First-principles data

ωB97X-D3(BJ) run on exchange reaction SnH2(CH3)2(g) + SiH4(g) → SnH3(CH3)(g) + SiH3CH3(g) finished: entropy of the singlet transition state relative to the separated reactants at 298 K and 1 bar = -144.3 J/(mol K), ZPE correction to the singlet barrier height measured from the isolated reactants = 5.9 kJ mol⁻¹
ωB97X-D3(BJ) run on the gas-phase ligand exchange CoCl2 + SiH2I2 → CoClI + SiH2ClI finished: activation entropy at 298 K and 1 bar from separated reactants, quartet path = -159.9 J/(mol K), ZPE contribution to the activation enthalpy ΔH‡ from separated reactants, quartet path = 2.3 kJ mol⁻¹